At the r²SCAN level, HfNiAuAl (space group P-3m1) (remark: metallic, and in good metals electrons carry most of the heat) shows a ratio of bulk modulus to shear modulus of 2.15, a vl of 4.69 km s⁻¹, a S-wave velocity VS of 2.51 km s⁻¹, an average sound speed v_avg of 2.81 km s⁻¹, a θD of 330 K and a glass limit of κ_lat of 0.84 W/m-K.

According to r²SCAN, Cu2V2O7 (space group Fdd2) has a ratio of bulk modulus to shear modulus of 2.68, a vl of 5.49 km s⁻¹, a S-wave velocity VS of 2.74 km s⁻¹, an average sound speed v_avg of 3.08 km s⁻¹, a θD of 392 K and a glass limit of κ_lat of 1.1 W/m-K.

At the r²SCAN level, La14YAl (space group P4/mmm) (remark: metallic, and in good metals electrons carry most of the heat) shows a ratio of bulk modulus to shear modulus of 1.68, a vl of 2.77 km s⁻¹, a S-wave velocity VS of 1.60 km s⁻¹, an average sound speed v_avg of 1.77 km s⁻¹, a θD of 162 K and a glass limit of κ_lat of 0.31 W/m-K.

According to r2SCAN+rVV10, WMo3Se4S4 (space group P3m1) has a ratio of bulk modulus to shear modulus of 1.42, a vl of 4.02 km s⁻¹, a S-wave velocity VS of 2.42 km s⁻¹, an average sound speed v_avg of 2.68 km s⁻¹, a θD of 297 K and a glass limit of κ_lat of 0.68 W/m-K.

At the r2SCAN+rVV10 level, C7H5MnNO5 (space group P2_1/c, No. 14) shows a ratio of bulk modulus to shear modulus of 2.15, a vl of 5.12 km s⁻¹, a S-wave velocity VS of 2.74 km s⁻¹, an average sound speed v_avg of 3.06 km s⁻¹, a θD of 427 K and a glass limit of κ_lat of 1.3 W/m-K.

According to r²SCAN, AlLaPtZn2 (space group Imm2, No. 44) (remark: metallic, and in good metals electrons carry most of the heat) has a ratio of bulk modulus to shear modulus of 3.46, a vl of 3.94 km s⁻¹, a S-wave velocity VS of 1.80 km s⁻¹, an average sound speed v_avg of 2.03 km s⁻¹, a θD of 224 K and a glass limit of κ_lat of 0.58 W/m-K.

According to r²SCAN, AlB14Mg (space group Imma, No. 74) (remark: metallic, and in good metals electrons carry most of the heat) has a ratio of bulk modulus to shear modulus of 1.04, a vl of 13.2 km s⁻¹, a S-wave velocity VS of 8.56 km s⁻¹, an average sound speed v_avg of 9.39 km s⁻¹, a θD of 1415 K and a glass limit of κ_lat of 4.3 W/m-K.

According to r²SCAN, MgPt6Ta (space group P4/mmm, No. 123) (remark: metallic, and in good metals electrons carry most of the heat) has a ratio of bulk modulus to shear modulus of 2.29, a vl of 4.50 km s⁻¹, a S-wave velocity VS of 2.36 km s⁻¹, an average sound speed v_avg of 2.64 km s⁻¹, a θD of 317 K and a glass limit of κ_lat of 0.83 W/m-K.

According to r2SCAN+rVV10, Ba6I3PS2 (space group C2/m, No. 12) (remark: metallic, and in good metals electrons carry most of the heat) has a ratio of bulk modulus to shear modulus of 1.92, a vl of 3.46 km s⁻¹, a S-wave velocity VS of 1.92 km s⁻¹, an average sound speed v_avg of 2.14 km s⁻¹, a θD of 190 K and a glass limit of κ_lat of 0.36 W/m-K.

According to r²SCAN, Au2CaZn2 (space group I4/mmm, No. 139) (remark: metallic, and in good metals electrons carry most of the heat) has a ratio of bulk modulus to shear modulus of 4.95, a vl of 3.24 km s⁻¹, a S-wave velocity VS of 1.29 km s⁻¹, an average sound speed v_avg of 1.47 km s⁻¹, a θD of 161 K and a glass limit of κ_lat of 0.44 W/m-K.

According to r²SCAN, Cr2N (space group P-31m) has a ratio of bulk modulus to shear modulus of 1.34, a vl of 7.48 km s⁻¹, a S-wave velocity VS of 4.58 km s⁻¹, an average sound speed v_avg of 5.05 km s⁻¹, a θD of 692 K and a glass limit of κ_lat of 2.0 W/m-K.

According to r²SCAN, Ag5Ca2Zn2 (space group P4/mmm, No. 123) (remark: metallic, and in good metals electrons carry most of the heat) has a ratio of bulk modulus to shear modulus of 3.93, a vl of 3.54 km s⁻¹, a S-wave velocity VS of 1.54 km s⁻¹, an average sound speed v_avg of 1.74 km s⁻¹, a θD of 191 K and a glass limit of κ_lat of 0.50 W/m-K.